First-principles data

We ran DD-PBE0 on HSE06 geometries on Al-site Be next to Al-site Sc in wurtzite aluminium nitride [P63mc] (spin-1/2 center with charge 0 and roughly C1 symmetry) and found that its net spin on all the Al atoms is 0.01 electrons, its net spin on all the Be atoms is 0.01 electrons, its net spin on all the N atoms is 0.99 electrons and its net spin on all the Sc atoms is 0.00 electrons. We ran DD-PBE0 on HSE06 geometries on Al-site C next to Al-site Ca in sapphire (aluminium oxide) (spin-1/2 center with charge +1 and roughly C1 symmetry) (remark: a lower, rearranged state exists) and found that its net spin on all the Al atoms is -0.01 electrons, its net spin on all the C atoms is 0.00 electrons, its net spin on all the Ca atoms is 0.02 electrons and its net spin on all the O atoms is 0.99 electrons.